DFT results

At the PBEsol level, neutral interstitial carbon (C<sub>i</sub>) in hexagonal close-packed Os (36-atom supercell, elemental reference states) (remark: doubtful) shows an E<sub>f</sub> of 3.09 eV.

According to PW91, the (100) surface plane of FeB-type HfSi (6.9-Å-thick slab) has a mean density of states in a window of roughly ±0.2 eV centred on E<sub>F</sub> of 0.488 states/eV per atom.

At the PBE+D3(BJ) level, neutral interstitial oxygen (O<sub>i</sub>) in MoNbSe<sub>4</sub> in P-6m2 (24-atom simulation cell) shows a maximum host-atom displacement Δr<sub>max</sub> of 0.479 Å.

According to PET-MAD-S 1.6 (machine-learned potential), N<sub>3</sub>W<sub>2</sub>Zr in Cmc2<sub>1</sub> has a formation energy of -0.71 eV atom⁻¹.

At the r2SCAN level, the (100) surface of TiGeSi in Fdd2 (6.1 Å film) shows an average nearest-neighbor distance of 2.507 Å, a slab thickness between the outermost nuclei of 5.212 Å and a smallest interatomic separation of 2.471 Å.

According to HSE06@PBE, the (100) surface plane of ferroelectric orthorhombic HfO<sub>2</sub> (10.5-Å-thick slab) has an ionization potential (IP) of 8.30 eV.

According to SCAN, the (110) surface plane of zinc-blende AlP in F-43m (17.4-Å-thick slab) has an electron affinity of 4.46 eV.

According to PBEsol, the (010) surface plane of AlInN<sub>5</sub>Sc<sub>2</sub>Y in Imm2 (6.9-Å-thick slab) has an ionization potential (IP) of 3.88 eV.